Calculated properties

r2SCAN ΔSCF on r2SCAN+rVV10 geometries gives an O atom (in C2H7HfO3Zn; bonded to H, Hf and Zn) of the adsorbed product of the step Hf-O-H* + ZnEt2 → Hf-O-ZnEt* + C2H6 (earlier: HfCl4 binds at O-H and loses Cl as HCl, then H2O replaces the grafted group's Cl with OH, releasing HCl (three times)) on α-cristobalite SiO2(101) with 4.9 single silanols per nm² (coverage 0.61 per nm²) (remark: its lab check passed, but had no case like this; the product may have lower forms) a core-level O 1s binding energy (from the vacuum level of the adsorbate-free surface, calibrated to one measured line) of 537.90 eV, a core-level O 1s binding-energy shift (relative to the substrate's own line) of -0.08 eV, an initial-state part of the O 1s shift (relative to the substrate's own line) of -0.02 eV and a final-state (screening) part of the O 1s shift (relative to the substrate's own line) of -0.06 eV. r2SCAN+rVV10 gives the reaction SnCl2(g) → SnCl2* (addition to dangling bonds; the Sn atom bridges the two sites) at two bonded surface atoms (bare Si and bare Si) on otherwise H-passivated Si(110) surface (1.25 nm² cell) a length of the new Sn-Si bond in the product (shorter of two) of 2.61 Å and a length of the new Sn-Si bond in the product (longer of two) of 2.61 Å. rev-vdW-DF2 predicts that one As atom filling a single Ta vacancy 4.0 Å beneath the Al-terminated (110) facet of Al3Ta (As relaxes off the site) has a height of As above the clean surface's top atoms of -2.72 Å, a displacement of As from the lattice site of 1.26 Å, a distance from As to the nearest Al of 2.58 Å, a distance from As to the nearest Ta of 3.01 Å, a Bader charge of As of -1.48 e and a largest displacement of a host atom of 0.92 Å. ωB97X-D3(BJ) predicts that gaseous Zr(SiH3)(OMe)3 (name: trimethoxo(silyl)zirconium) has a Hirshfeld charge on the Zr atom of 0.75 e, a Hirshfeld charge on the silyl ligand of -0.21 e and a Hirshfeld charge on each methoxo ligand of -0.18 e. r2SCAN+rVV10 gives zinc blende AlN with Ca on 8.33% of the cation sites and Ti on 8.33% of the cation sites (stress-free, one quasi-random Al40Ca4Ti4N48 cell) an effective coordination number of N of 3.8 and a mean bond length of N of 1.907 Å. optB88-vdW//rev-vdW-DF2 gives the reaction Ru(EtCp)2(g) + SiH4(g) → RuSi(s) + 2 cyclo[C(CHCH3)CHCHCHCH](g) + 3 H2(g) (remark: this method missed its lab check, putting depositions too far uphill) an electronic reaction energy of 1.17 eV, a reaction free energy with each gas at 1 bar (200 °C) of -1.29 eV, a reaction free energy with each gas at 1 bar (300 °C) of -1.73 eV and a reaction free energy with each gas at 1 bar (400 °C) of -2.17 eV. RPBE on rescaled rev-vdW-DF2 geometries gives one S atom filling a monovacancy 4.6 Å beneath the W(100) surface (remark: the same calculation in rev-vdW-DF2 missed its lab check on pure metals) a substitution energy (S taken from gaseous H2S minus H2, W returned to solid W) of 3.29 eV. r2SCAN+rVV10 on rev-vdW-DF2 geometries gives an ordered monolayer of the thiol C2H6S (R-SH → RS* + ½ H2, R = ethyl) on adsorbate-free Mo(110) surface (3.58 molecules per nm², 1 per cell) (remark: not checked against measurements) a reaction energy per molecule (from the uncoated surface and the gas, negative if favourable) of -2.80 eV and a work function of the uncoated surface of 4.76 eV. ωB97M(2)//PBE0-D3(BJ) gives the gas-phase reaction Al(OH)2 → Al(OH) + OH (remark: not checked against measurements) a bond dissociation enthalpy at 298 K of 324.3 kJ/mol. RPBE on rescaled rev-vdW-DF2 geometries gives one Ru dopant at a first-layer Pd lattice site of the Pd(111) slab (remark: the same calculation in rev-vdW-DF2 missed its lab check on pure metals; magnetic, but relaxed without spin) a substitution energy (Ru taken from solid Ru, Pd returned to solid Pd) of 1.01 eV and a segregation energy (from the like site 4.5 Å deep, negative if this site is favored) of 0.45 eV. ωB97M-V//ωB97X-D3(BJ) gives the gas-phase DEA pathway of Mo(CO)2(PF3) with Mo(CO)2⁻ as the ionic fragment and PF3 as the neutral fragment (remark: not checked against measurements) a thermochemical threshold energy at 0 K of 1.22 eV. r²SCAN predicts that NiAl in Pm-3m (in uniaxial strain normal to (111), lateral lattice held) has a lowest phonon frequency (over a small supercell's wavevectors without the translations, negative if imaginary, at 12% tensile strain) of 0.32 THz. HSE predicts that a complex of the H interstitial and C replacing Al (H(i)–C(Al)) in corundum (Al2O3) (charge -1, spin 1/2, about C1 symmetry, nucleus: Al with 6 O at 1.83 to 2.02 Å, 2.94 Å from the atom with the most spin) (remark: this charge is never the stable one) has a quadrupole coupling eQVzz/h of ²⁷Al of 8.21 MHz, a field-gradient asymmetry η of 0.19, a net spin on the atom (in its Voronoi cell) of 0.002 electrons, a net s spin on the atom (in its PAW sphere) of 0.001 electrons and a net p spin on the atom (in its PAW sphere) of 0.001 electrons. harmonic transition-state theory on r2SCAN+rVV10//rev-vdW-DF2 gives the reaction Co(acac)* + H* → Co* + Hacac* on Co(0001) (Hacac: acetylacetone (enol), acac: acetylacetonate) (remark: the same calculation in rev-vdW-DF2 missed its lab check on barriers; only an estimate, as no saddle converged) a log10 of the forward rate constant in s⁻¹ (200 °C, per site at unit coverages) of -3.4, a log10 of the forward rate constant in s⁻¹ (300 °C, per site at unit coverages) of -0.5, a log10 of the forward rate constant in s⁻¹ (400 °C, per site at unit coverages) of 1.5 and a log10 of the backward rate constant in s⁻¹ (300 °C, per site at unit coverages) of 9.1. DD-PBE0 on HSE06 geometries gives F on C's site in C in Fd-3m (charge -2, spin 1/2, about Cs symmetry, nucleus: C with 4 C at 1.53 to 1.55 Å, 2.33 Å from the atom with the most spin, mean of 2 alike) an isotropic ¹³C hyperfine coupling a of 30.6 MHz, an axial ¹³C hyperfine coupling b (A∥ = a + 2b) of 3.01 MHz and a net spin on the atom (in its Voronoi cell) of 0.026 electrons. HISS predicts that normal Al-O bond near the interface of a-Al2O3 on a-In3GaZn2O8 (2.8 Å into the amorphous Al2O3 from interface 2, total charge 0, reaction: Al-O + H2O → Al-OH + H-O) (remark: one path at one site in one model; the bonds that change differ from those named; may include a change elsewhere in the stack; not checked against measurements) has a forward barrier of 0.42 eV, a reverse barrier of 0.20 eV and a reaction energy (final less initial state) of 0.22 eV. r2SCAN ΔSCF gives an In atom (with a share of the trapped electrons; neighbours O at 2.12, 2.22, 2.27 and 2.28 Å; nearest metal In at 2.82 Å; 4.11 Å from the defect) at interstitial H (charge -1; as a hydroxyl; nearest metals In at 2.3 Å, Ga at 2.5 Å, In at 2.5 Å, Ga at 2.8 Å and Zn at 3.0 Å) in a-InGaZnO4 (cooling rate 3 K/ps) (remark: not checked against measurements; a learned potential made the glass; metals trap two of the electrons, and in HSE06 such forms are almost never as stable as charge +1; without the cell's charged background, about 0.2 eV higher per unit of positive charge) a core-level In 3d binding-energy shift (relative to its element's mean in the defect-free film) of -0.78 eV. HSE predicts that wurtzite GaN with Sc on 25% of the cation sites (stress-free, one quasi-random Ga36Sc12N48 cell, single domain) (remark: not checked against measurements) has an elastic constant C11 of 307 GPa, an elastic constant C12 of 139 GPa, an elastic constant C13 of 118 GPa, an elastic constant C33 of 273 GPa and an elastic constant C44 of 85 GPa. r2SCAN + Boltzmann transport with a constant mean free path gives C15 MgCu2 (r2SCAN structure) (remark: not checked against measurements) a transverse orbital magnetoresistance Δρ/ρ (averaged over three axes, with field times mean free path at 100 T nm) of 3.1 %, a transverse orbital magnetoresistance Δρ/ρ (averaged over three axes, with field times mean free path at 1000 T nm) of 53 %, a longitudinal orbital magnetoresistance Δρ/ρ (averaged over three axes, with field times mean free path at 100 T nm) of 1.3 % and a longitudinal orbital magnetoresistance Δρ/ρ (averaged over three axes, with field times mean free path at 1000 T nm) of 23 %. r2SCAN+rVV10//rev-vdW-DF2 gives the elementary step TiF2* → TiF* + F* over the silicon-terminated (021) facet of C49-phase TiSi2 (axis convention a < c < b) (remark: this method puts whole depositions too far uphill; the surface itself rearranges) a reaction energy (each species adsorbed separately) of -0.05 eV. r2SCAN + a Boltzmann size-effect model gives B19 WIr ((001) top surface, current in that plane and perpendicular to [010], single crystal with fully diffuse surfaces) (remark: not checked against measurements; its bulk resistivity comes from a calculation that missed its lab check) a square-wire resistivity at 295 K (5 nm wide) of 23.7 μΩ cm, a square-wire resistivity at 295 K (10 nm wide) of 18.1 μΩ cm and a square-wire resistivity at 295 K (20 nm wide) of 14.9 μΩ cm. HSE06-D3(BJ)//r2SCAN+rVV10 predicts that the reaction Ni* + 2 Cl* + THF(g) → Ni vacancy + NiCl2(THF)(g) at a top Ni atom (originally bonded to 5 Cl) on NiCl2(10-14) (1.44 nm² cell) (remark: not checked against measurements) has an overall reaction energy per atom removed of 2.29 eV. RPBE//r2SCAN+rVV10 predicts that the ligand transfer F* + Hhfac → hfac* + HF, which hands hfac to a top Hf atom (originally bonded to 5 F and 3 O) on m-HfO2(-111) fluorinated to 18.3 F per nm² (1.31 nm² cell) (remark: not checked against measurements; the starting site has a lower form; the surface is metastable, as it has a lower form) has an adsorption energy before reaction (negative if bound) of 0.72 eV, a reaction energy (from the separated reactants to the separated products) of 1.16 eV and a reaction energy (from the separated reactants to the adsorbed products, before desorption) of 1.29 eV. RPBE predicts that B diffusing interstitially in fcc Cu (path: the lowest for long-range travel) (remark: the same calculation in PBEsol missed its lab check) has a lowest principal value of the saddle's elastic dipole less the ground state's orientation average (positive if it expands the crystal) of -5.3 eV, a middle principal value of the saddle's elastic dipole less the ground state's orientation average (positive if it expands the crystal) of -1.4 eV and a highest principal value of the saddle's elastic dipole less the ground state's orientation average (positive if it expands the crystal) of 11.1 eV. PBE0-D3(BJ)/SMD//B3LYP-D4 gives H3O⁺-mediated hydrolysis of the P–O bond of PH(O)(OCH2CH3)-OCH2CH3 in water (3 further explicit waters, etchant at 1 mol/L, associative path) (remark: this method missed its lab check; a lower path may exist; probably too high, as the hydronium must stay beside the bond) a Gibbs energy barrier at 25 °C (largest rise from the reactants or any minimum reached first) of 124.1 kJ/mol and a log10 of the Eyring rate per bond in s⁻¹ (25 °C, 1 mol/L of etchant) of -9.0. r²SCAN predicts that trivalent Si center back-bonded to two Si atoms and one O atom near the Si(001)/SiO2 interface (1.2 Å into the Si from interface 1, total charge 0, reaction: Si• + HF → Si-F + H) (remark: one path at one site in one model; the released atom ends up bonded, not free; not checked against measurements) has a reaction energy (final less initial state) of -1.07 eV. DD-RSH-CAM gives Ru replacing Y (RuY) in cubic Y2O3 in Ia-3 (on the 8a site with 6 O neighbours at a mean 2.28 Å) (remark: a charge may not be stable; the carriers may be the host's own) a lowest stable charge of -5 e. a collision-limit estimate on PBE0-D3(BJ) gives the gas-phase reaction Ir(EtCp)(cod) → Ir(cod) + EtCp (cod: 1,5-cyclooctadiene) (remark: not checked against measurements) a log10 of an upper bound on the high-pressure rate constant in s⁻¹ (200 °C) of -30.0, a log10 of an upper bound on the high-pressure rate constant in s⁻¹ (300 °C) of -21.0 and a log10 of an upper bound on the high-pressure rate constant in s⁻¹ (400 °C) of -14.6. ωB97M-V//ωB97X-D3(BJ) gives the gas-phase dissociation Si(iPr)Cl2⁺ → SiCl2⁺ + iPr (remark: not checked against measurements) a dissociation energy at 0 K of 4.26 eV. CCSD(T)//PBE0-D3(BJ) gives the gas-phase reaction SiMe3(OiPr) → SiMe2(OiPr) + Me a bond dissociation enthalpy at 298 K of 388.4 kJ/mol. transition-state theory with Eckart tunneling on r2SCAN-D4//ωB97X-D3(BJ) gives the gas-phase abstraction AlH(CH3)2 + OH → Al(CH3)2 + H2O (remark: in ωB97M-V at 300 °C it's limited by collisions, so only an upper bound; overstated, as the saddle lies below the reactants) a log10 of the rate constant in cm³ molecule⁻¹ s⁻¹ (100 °C, high-pressure limit) of -9.2, a log10 of the rate constant in cm³ molecule⁻¹ s⁻¹ (200 °C, high-pressure limit) of -9.2, a log10 of the rate constant in cm³ molecule⁻¹ s⁻¹ (300 °C, high-pressure limit) of -9.1 and a log10 of the rate constant in cm³ molecule⁻¹ s⁻¹ (400 °C, high-pressure limit) of -9.1. r2SCAN+rVV10 gives the etch step (*Si)SiF3 → *SiF + SiF2(g) (SiF2 leaving; once the site has reacted with 2 F2) on Si0.5Ge0.5(100)-(2×1), with one F on each dimer atom (at the Si that starts bonded to F at 1.56, F at 1.58, F at 1.59 and Si at 2.34 Å, whose 1.59 Å bond breaks, whose 2.34 Å bond breaks, 1.22 nm² cell) (remark: may include the relief of strain in an etched pit; one random arrangement of the alloy) a length of the new Si-F bond in the product of 1.60 Å.